DFT results

Crystal; Space group; System; Method; Remark; E_form [eV]
In₅AlAs₃Sb₃; Pm; neutral arsenic monovacancy (VAs) (site 1 of 3), pure-element reservoirs, 24-atom supercell; DFT-LDA; doubtful: it includes the strain energy of another functional's geometry; 2.3
ordered CdSe₀.₅Te₀.₅; Pmm2; neutral cadmium monovacancy (VCd) (site 1 of 6), pure-element reservoirs, 24-atom supercell; rVV10; doubtful: it includes the strain energy of another functional's geometry; 2.9
ordered NbWS₀.₅Te₃.₅; P3m1; neutral interstitial lithium atom (Liᵢ), pure-element reservoirs, 36-atom supercell; DFT-LDA; doubtful: it includes the strain energy of another functional's geometry; -1.5
MnNiSTe; R3m; neutral tellurium monovacancy (VTe), pure-element reservoirs, 28-atom supercell; r2SCAN+rVV10; doubtful: the cells may be in different spin or electronic states, so their differences needn't come from the stated change; 2.9
CuSn2GaO4; C2/m; neutral Cu-on-Sn antisite, 32-atom cell, from the pure elements; r2SCAN+D3(BJ)-ATM; -; 1.8
La₃RhIn₃Sn₂; P31m; neutral tin monovacancy (VSn), pure-element reservoirs, 27-atom supercell; PET-OMAD-S (machine-learned potential); -; 1.3
Ga2AlN2As; Pm; neutral As-on-Ga antisite (site 1 of 4), 24-atom cell, from the pure elements; PET-OMat-S (machine-learned potential); -; 2.3
ordered Cd₀.₇₅Zn₀.₂₅S₀.₇₅Se₀.₂₅; Amm2; neutral sulfur monovacancy (VS) (next to 3 Cd and 1 Zn), pure-element reservoirs, 32-atom supercell; r2SCAN+SOC; doubtful: it includes the strain energy of another functional's geometry; 2.5